First-principles data

r2SCAN meta-GGA predicts that Dy(SeO3)Cl [No. 62] has a n(O 2p) per atom summed over filled states of 4.9 and an oxygen 2p band centre (filled states only, valence band top at zero) of -2.39 eV.
r2SCAN+rVV10 predicts that K2ThBr6 [No. 14] has a n(K 3p) per atom summed over filled states of 6.0, a potassium 3p band centre (filled states only, valence band top at zero) of -11.65 eV, a n(Th 6d) per atom summed over filled states of 2.2, a n(Th 5f) per atom summed over filled states of 0.6, a thorium 5f band centre (filled states only, valence band top at zero) of -0.56 eV and a n(Br 4p) per atom summed over filled states of 5.4.
r2SCAN meta-GGA predicts that SrFeAl3 [No. 221] has a n(Fe 3d) per atom summed over filled states of 7.2, a normalized first moment of the occupied Fe 3d projected density of states about E_F of -2.00 eV, a n(Al 3p) per atom summed over filled states of 2.3 and a normalized first moment of the occupied Al 3p projected density of states about E_F of -2.72 eV.
r2SCAN+rVV10 predicts that C13H13N3O4 [No. 7] has a n(N 2p) per atom summed over filled states of 3.1 and a nitrogen 2p band centre (filled states only, valence band top at zero) of -6.32 eV.
r2SCAN meta-GGA gives NiCu8Au2 [No. 12] a n(Ni 3d) per atom summed over filled states of 9.0, a normalized first moment of the occupied Ni 3d projected density of states about E_F of -1.33 eV, a n(Cu 3d) per atom summed over filled states of 9.8, a normalized first moment of the occupied Cu 3d projected density of states about E_F of -2.84 eV, a n(Au 5d) per atom summed over filled states of 9.7 and a normalized first moment of the occupied Au 5d projected density of states about E_F of -5.09 eV.
r2SCAN meta-GGA gives CaHf(AsO4)2 [C2/m] a n(Hf 5d) per atom summed over filled states of 1.6, a hafnium 5d band centre (filled states only, valence band top at zero) of -3.88 eV, a n(As 4s) per atom summed over filled states of 0.5, an arsenic 4s band centre (filled states only, valence band top at zero) of -8.52 eV, a n(As 4p) per atom summed over filled states of 1.2 and an arsenic 4p band centre (filled states only, valence band top at zero) of -4.84 eV.
r2SCAN meta-GGA predicts that CuAuSeS3 [P21/m] has a n(Cu 3d) per atom summed over filled states of 9.7, a copper 3d band centre (filled states only, valence band top at zero) of -2.09 eV, a n(Au 5d) per atom summed over filled states of 9.3, a gold 5d band centre (filled states only, valence band top at zero) of -4.75 eV, a n(Se 4p) per atom summed over filled states of 4.6 and a selenium 4p band centre (filled states only, valence band top at zero) of -2.85 eV.
r2SCAN meta-GGA predicts that NaH2PO4·H2O [No. 33] has a n(H 1s) per atom summed over filled states of 0.4, a hydrogen 1s band centre (filled states only, valence band top at zero) of -6.54 eV, a n(P 3p) per atom summed over filled states of 1.1, a phosphorus 3p band centre (filled states only, valence band top at zero) of -4.89 eV, a n(O 2p) per atom summed over filled states of 5.0 and an oxygen 2p band centre (filled states only, valence band top at zero) of -2.69 eV.
r2SCAN+rVV10 gives FrRbSb3 [Fmmm] a n(Rb 4p) per atom summed over filled states of 6.0, a rubidium 4p band centre (filled states only, valence band top at zero) of -12.15 eV, a n(Sb 5s) per atom summed over filled states of 1.7, an antimony 5s band centre (filled states only, valence band top at zero) of -9.21 eV, a n(Sb 5p) per atom summed over filled states of 3.7 and an antimony 5p band centre (filled states only, valence band top at zero) of -2.41 eV.
r2SCAN meta-GGA predicts that Ag3CrTi3S8 [No. 166] has a n(Ag 4d) per atom summed over filled states of 9.9, a normalized first moment of the occupied Ag 4d projected density of states about E_F of -4.06 eV, a n(Cr 3d) per atom summed over filled states of 4.7, a normalized first moment of the occupied Cr 3d projected density of states about E_F of -3.13 eV, a n(Ti 3d) per atom summed over filled states of 2.6 and a normalized first moment of the occupied Ti 3d projected density of states about E_F of -3.35 eV.
r2SCAN meta-GGA gives CsNaAgF6 [No. 5] a n(Cs 5p) per atom summed over filled states of 6.0, a cesium 5p band centre (filled states only, valence band top at zero) of -5.07 eV, a n(Ag 4d) per atom summed over filled states of 8.6, a silver 4d band centre (filled states only, valence band top at zero) of -4.88 eV, a n(F 2p) per atom summed over filled states of 5.6 and a fluorine 2p band centre (filled states only, valence band top at zero) of -2.42 eV.
r2SCAN meta-GGA gives Ba2RhIrGa6 [No. 12] a n(Ba 5p) per atom summed over filled states of 5.9, a normalized first moment of the occupied Ba 5p projected density of states about E_F of -13.99 eV, a n(Rh 4d) per atom summed over filled states of 8.4, a normalized first moment of the occupied Rh 4d projected density of states about E_F of -3.03 eV, a n(Ir 5d) per atom summed over filled states of 8.1 and a normalized first moment of the occupied Ir 5d projected density of states about E_F of -3.21 eV.